crystal	case	theory	remark	energy relative to the polar Pca21 phase [meV per formula unit]
monoclinic P21/c ZrO$_2$ co-doped with Ge (6.25%) and Sn (6.25%) on the cation sublattice	zero external stress, random alloy modelled by one Zr$_{28}$Ge$_2$Sn$_2$O$_{64}$ SQS	r2SCAN	not checked against measurements	-32.8